[r2SCAN shifted to the HSE06 gap] AgAuF6 (P312): refractive index at 589 nm (across c) = 2.79, refractive index at 589 nm (along c) = 2.47
[r²SCAN] Al1 O6 Ta1 Ti1 (#163): r2SCAN gap without the coupling = 2.86 eV